Simulation summary

With hybrid DFT (HSE06), we obtain for tetragonal SnZn2Se4 (space group P-42m) a magnetization M of 0.00 μB per atom.

Calculations on tetragonal PdCs2Br4 (space group P4/mmm) with DFT (r2SCAN) yield a calculated density of 3.83 g/cc, a decomposition energy (negative if stable) of -25 meV/atom and an atomisation energy per atom of 2.93 eV per atom.